{"compound": "surface-hydroxylated α-Al₂O₃(11̄02) with both non-bridging (4.1 nm⁻²) and bridging (4.1 nm⁻²) OH", "system": "band of the O-H stretch of OH bonded to Al and Hf (the higher in wavenumber of 2 such; one mode per cell) at the reacting site after the step O-H* + HfCl4 → O-HfCl3* + HCl, 1.2 nm² supercell", "method": "rev-vdW-DF2", "remark": "the product may have lower forms", "bond length averaged over the stretching bonds [Å]": 0.973}
{"compound": "pristine Mo(110) slab", "system": "band of the symmetric C-H stretch of CH3 bonded to Si (one mode per cell) at the reacting site before the step F* + SiMe3* → SiMe3F (earlier: SiMe3F dissociates at its bond to F), 1.1 nm² supercell", "method": "rev-vdW-DF2", "bond length averaged over the stretching bonds [Å]": 1.104}
{"compound": "low-cristobalite SiO₂(101) (single-silanol coverage: 4.9 nm⁻²)", "system": "band of the O-C stretch of CH3 bonded to O (the 2nd highest in wavenumber of 3 such; one mode per cell) at the reacting site before the step O-Hf(OMe)3* + H2S → O-Hf(OMe)2(SH)* + MeOH (earlier: Hf(OMe)4 monomer binds at O-H and loses OMe as MeOH), 1.6 nm² supercell", "method": "r²SCAN+rVV10", "bond length averaged over the stretching bonds [Å]": 1.415, "Cartesian force constant of the bonded pair projected onto the bond axis [eV/Å²]": 21.3}
{"compound": "adsorbate-free Ge(100) with tilted dimers in a p(2×2) arrangement", "system": "band of the Mo-O stretch of O bonded to Mo (one mode per cell) at the reacting site before the step MoO2Cl* → MoO2* + Cl* (earlier: MoO2Cl2 dissociates at its bond to Cl), 1.3 nm² supercell", "method": "rev-vdW-DF2", "bond length averaged over the stretching bonds [Å]": 1.697}
{"compound": "bare monoclinic HfO2(-111)", "system": "band of the Si-O stretch of O bonded to two Hf and Si (mixed with the skeletal bend at Si bonded to three C and O; one mode per cell) at the reacting site after the step SiMe3Cl → SiMe3* + Cl*, 1.3 nm² cell", "method": "GGA-PBEsol", "remark": "the product may have lower forms", "bond length averaged over the stretching bonds [Å]": 1.688}
{"compound": "amorphous InGaZnO₄ with 6.9 OH/nm²", "system": "band of the O-H stretch of weakly hydrogen-bonded OH bonded to Ga (one mode per cell) at the reacting site before the step O-H* + O-SiH2(NHtBu)* → (O)2SiH2* + tBuNH2 (earlier: SiH2(NHtBu)2 binds at O-H and loses NHtBu as tBuNH2), 1.2 nm² supercell", "method": "r²SCAN+rVV10", "remark": "one small patch, and a learned potential made the glass", "bond length averaged over the stretching bonds [Å]": 0.961, "Cartesian force constant of the bonded pair projected onto the bond axis [eV/Å²]": 50.0, "H···C H-bond distance [Å]": 2.43}
{"compound": "clean InAs(110) slab", "system": "band of the In-Cl stretch of Cl bonded to In (one mode per cell) at the reacting site after the step HfCl4 → HfCl3* + Cl*, 1.6 nm² supercell", "method": "rev-vdW-DF2", "remark": "the product may have lower forms", "bond length averaged over the stretching bonds [Å]": 2.415}
{"compound": "otherwise H-terminated Si(001)-2×1", "system": "band of the symmetric Ge-H stretch of GeH3 bonded to Ge (one mode per cell) at the reacting site after the step Ge2H6(g) → GeH3* + GeH3* (at the two atoms of one dimer (bare Si and bare Ge)), 2.4 nm² supercell", "method": "r²SCAN+rVV10", "remark": "the product may have lower forms", "bond length averaged over the stretching bonds [Å]": 1.530, "Cartesian force constant of the bonded pair projected onto the bond axis [eV/Å²]": 15.7}
{"compound": "pristine Cu(111) slab", "system": "band of the C-C stretch of CH bonded to two C and Ru (the lower in wavenumber of 2 such; one mode per cell) at the reacting site after the step RuCp2 → Ru(C5H5)* + C5H5*, 0.9 nm² supercell", "method": "r²SCAN+rVV10", "remark": "the product may have lower forms", "bond length averaged over the stretching bonds [Å]": 1.432, "Cartesian force constant of the bonded pair projected onto the bond axis [eV/Å²]": 27.7}
{"compound": "β-Si3N4(0001) with 6.0 NH2 and 6.0 NH per nm²", "system": "band of the antisymmetric Si-N stretch of NH2 bonded to two Si (mixed with the bend of NH bonded to two Si; 2 modes per cell) at the reacting site after the step N-MoF5* + NH3 → N-MoF4(NH2)* + HF (earlier: MoF6 binds at N-H and loses F as HF; one surface proton had also moved), 1.5 nm² cell", "method": "rev-vdW-DF2", "remark": "the product may have lower forms", "bond length averaged over the stretching bonds [Å]": 1.835}
{"compound": "pristine Ir(111) slab", "system": "band of the Ir-H stretch of IrH bonded to 9 Ir (one mode per cell) at the reacting site before the step Br* + H* → HBr (earlier: HBr dissociates at a bond to H), 1.0 nm² supercell", "method": "r²SCAN+rVV10", "bond length averaged over the stretching bonds [Å]": 1.592, "Cartesian force constant of the bonded pair projected onto the bond axis [eV/Å²]": 16.5}
{"compound": "clean bixbyite In₂O₃(111)", "system": "band of the In-O stretch of O bonded to In and Mo (2 modes per cell) at the reacting site after the step MoO2Cl2 → MoO2Cl* + Cl*, 1.8 nm² supercell", "method": "r²SCAN+rVV10", "remark": "other bonds also changed, which the equation doesn't show; the product may have lower forms", "bond length averaged over the stretching bonds [Å]": 2.277}